Within DFT-r2SCAN, an O atom (bonded to 1 In and 2 Ga; 3.93 Å from the defect) at interstitial H (charge -1; as a hydroxyl; nearest metals Ga at 2.4 Å, In at 2.5 Å, Zn at 2.7 Å, In at 2.9 Å and In at 3.0 Å) in amorphous InGaZnO$_4$ with a low mass density of 4.75 g cm⁻³ (remark: not checked against measurements; a learned potential made the glass; metals trap two of the electrons, and in HSE06 such forms are almost never as stable as charge +1; without the cell's charged background, about 0.2 eV higher per unit of positive charge; with the core hole its sign may differ) is found to have an initial-state O 1s core-level binding energy shift relative to the O average in the defect-free film of 0.06 eV and a ΔE$_B$(O 1s, initial state) with respect to the same site in the defect-free cell of 0.11 eV. An O atom (bonded to 2 In and 2 Zn; 3.65 Å from the defect) at an O vacancy (charge 0; the missing O was bonded to 3 In and 1 Zn; nearest metals In at 1.8 Å, Zn at 1.8 Å, In at 2.2 Å, In at 2.9 Å and Zn at 3.7 Å) in amorphous 1:1:2 indium-gallium-zinc oxide was studied in DFT-r2SCAN (remark: not checked against measurements; a learned potential made the glass; with the core hole its sign may differ), where its initial-state O 1s core-level binding energy shift relative to the O average in the defect-free film equals -0.06 eV and its ΔE$_B$(O 1s, initial state) with respect to the same site in the defect-free cell equals -0.03 eV. Within DFT-r2SCAN, an O atom (bonded to 3 In and 1 Zn; 3.10 Å from the defect) at an O vacancy holding one H (charge -1; as H on metal; the missing O was bonded to 4 In; nearest metals In at 1.9 Å, In at 2.2 Å, In at 2.3 Å, In at 2.7 Å and Zn at 2.9 Å) in amorphous In-Zn oxide (In:Zn = 1:2) (remark: not checked against measurements; a learned potential made the glass; it may ionize in a larger cell; metals trap two of the electrons, and in HSE06 such forms are almost never as stable as charge +1; without the cell's charged background, about 0.2 eV higher per unit of positive charge; with the core hole its sign may differ) is found to have an initial-state O 1s core-level binding energy shift relative to the O average in the defect-free film of -0.23 eV and a ΔE$_B$(O 1s, initial state) with respect to the same site in the defect-free cell of -0.08 eV. An O atom (bonded to 4 In; 3.75 Å from the defect) at an O vacancy (charge 0; the missing O was bonded to 2 In and 1 Ga; nearest metals In at 1.7 Å, In at 1.8 Å, Ga at 2.2 Å, In at 3.6 Å and Zn at 3.8 Å) in amorphous 10:1:1 indium-gallium-zinc oxide was studied in DFT-r2SCAN (remark: not checked against measurements; a learned potential made the glass; it may ionize in a larger cell; with the core hole its sign may differ), where its initial-state O 1s core-level binding energy shift relative to the O average in the defect-free film equals -0.49 eV and its ΔE$_B$(O 1s, initial state) with respect to the same site in the defect-free cell equals 0.02 eV. Within DFT-r2SCAN, an O atom (bonded to 3 In and 1 Ga; 3.24 Å from the defect) at an O vacancy holding two H (charge 0; as two H on metals; the missing O was bonded to 1 Ga and 3 Zn; nearest metals Zn at 1.7 Å, Zn at 1.9 Å, Zn at 1.9 Å, Ga at 2.4 Å and In at 3.5 Å) in amorphous 1:2:1 indium-gallium-zinc oxide (remark: not checked against measurements; a learned potential made the glass; includes a lasting rearrangement of the glass; with the core hole its sign may differ) is found to have an initial-state O 1s core-level binding energy shift relative to the O average in the defect-free film of 0.39 eV and a ΔE$_B$(O 1s, initial state) with respect to the same site in the defect-free cell of 0.06 eV. Interstitial H (charge -1; with two electrons trapped on metals) in amorphous 3:1:2 indium-gallium-zinc oxide was studied in DFT-r2SCAN (remark: not checked against measurements; a learned potential made the glass; without the cell's charged background, about 0.2 eV higher per unit of positive charge; with the core hole its sign may differ; most sites may ionize in a larger cell; some sites aren't minima in HSE06; some sites include a lasting rearrangement of the glass; most sites are probably less stable than at charge +1), where its initial-state ΔE$_B$(O 1s) (mean for non-hydroxyl O within 4 Å of the defect, referenced to the same atoms in the defect-free cell, averaged over 20 sites) equals -0.02 eV, its initial-state chemical shift of the O 1s binding energy (average for O up to 4 Å from the defect, OH groups excluded, relative to their own defect-free values, lower end of the range over 20 sites) equals -0.35 eV and its O 1s core-level shift ΔE$_B$ in the initial-state approximation, averaged over O within 4 Å of the defect excluding hydroxyl groups and referenced to those atoms without the defect (highest value among 20 sites) equals 0.27 eV. An O atom (bonded to 4 In; 2.27 Å from the defect) at an O vacancy holding one H (charge -1; as H on metal; the missing O was bonded to 4 In; nearest metals In at 1.7 Å, In at 2.2 Å, In at 2.3 Å, In at 2.6 Å and In at 3.7 Å) in amorphous 5:1:6 indium-gallium-zinc oxide was studied in DFT-r2SCAN (remark: not checked against measurements; a learned potential made the glass; it may ionize in a larger cell; metals trap two of the electrons, and in HSE06 such forms are almost never as stable as charge +1; without the cell's charged background, about 0.2 eV higher per unit of positive charge; with the core hole its sign may differ), where its initial-state O 1s core-level binding energy shift relative to the O average in the defect-free film equals 0.39 eV and its ΔE$_B$(O 1s, initial state) with respect to the same site in the defect-free cell equals 0.36 eV. An O atom (of a hydroxyl; neighbours Zn at 1.96 Å (which has 4 O), Zn at 2.01 Å (4 O), In at 2.36 Å (5 O); H at 0.980 Å; 0.98 Å from the defect) at interstitial H (charge +1; as a hydroxyl; nearest metals Zn at 2.3 Å, Zn at 2.4 Å, Zn at 2.5 Å, Zn at 2.6 Å and In at 2.7 Å) in amorphous In-Ga-Zn oxide (In:Ga:Zn = 1:1:4) was studied in DFT-r2SCAN (remark: not checked against measurements; a learned potential made the glass; without the cell's charged background, about 0.2 eV higher per unit of positive charge; with the core hole its sign may differ), where its initial-state O 1s core-level binding energy shift relative to the O average in the defect-free film equals 1.24 eV and its ΔE$_B$(O 1s, initial state) with respect to the same site in the defect-free cell equals 1.88 eV. An O atom (bonded to 1 In and 3 Zn; 2.92 Å from the defect) at an O vacancy holding two H (charge 0; as two H on metals; the missing O was bonded to 3 In and 1 Zn; nearest metals In at 2.1 Å, Zn at 2.1 Å, In at 2.2 Å, In at 2.6 Å and Zn at 2.9 Å) in amorphous In-Zn-O with In:Zn = 1:3 was studied in DFT-r2SCAN (remark: not checked against measurements; a learned potential made the glass; with the core hole its sign may differ), where its initial-state O 1s core-level binding energy shift relative to the O average in the defect-free film equals -0.45 eV and its ΔE$_B$(O 1s, initial state) with respect to the same site in the defect-free cell equals -0.10 eV. Within DFT-r2SCAN, an O atom (bonded to 2 In, 1 Ga and 1 Zn; 3.19 Å from the defect) at interstitial H (charge -1; as a hydroxyl; nearest metals Ga at 2.4 Å, Zn at 2.5 Å, In at 2.6 Å, Zn at 2.7 Å and Ga at 3.1 Å) in amorphous 2:1:1 indium-gallium-zinc oxide (remark: not checked against measurements; a learned potential made the glass; metals trap two of the electrons, and in HSE06 such forms are almost never as stable as charge +1; includes a lasting rearrangement of the glass; without the cell's charged background, about 0.2 eV higher per unit of positive charge; with the core hole its sign may differ) is found to have an initial-state O 1s core-level binding energy shift relative to the O average in the defect-free film of -0.09 eV and a ΔE$_B$(O 1s, initial state) with respect to the same site in the defect-free cell of -0.05 eV. An O atom (bonded to 2 In and 1 Ga; 3.45 Å from the defect) at an O vacancy holding one H (charge +1; as H on metal; the missing O was bonded to 3 In and 1 Ga; nearest metals In at 2.1 Å, Ga at 2.1 Å, In at 2.4 Å, In at 2.6 Å and In at 3.3 Å) in amorphous In-Ga oxide (In:Ga = 2:1) was studied in DFT-r2SCAN (remark: not checked against measurements; a learned potential made the glass; without the cell's charged background, about 0.2 eV higher per unit of positive charge; with the core hole its sign may differ), where its initial-state O 1s core-level binding energy shift relative to the O average in the defect-free film equals -0.26 eV and its ΔE$_B$(O 1s, initial state) with respect to the same site in the defect-free cell equals -0.14 eV. Within DFT-r2SCAN, an O atom (bonded to 3 Ga; 3.08 Å from the defect) (the highest in shift of 3 such) at an O vacancy (charge 0; the missing O was bonded to 3 Ga; nearest metals Ga at 1.3 Å, Ga at 1.8 Å, Ga at 1.9 Å, Ga at 3.2 Å and Ga at 3.4 Å) in amorphous Ga2O3 (remark: not checked against measurements; a learned potential made the glass; includes a lasting rearrangement of the glass; with the core hole its sign may differ) is found to have an initial-state O 1s core-level binding energy shift relative to the O average in the defect-free film of 0.85 eV and a ΔE$_B$(O 1s, initial state) with respect to the same site in the defect-free cell of 0.75 eV.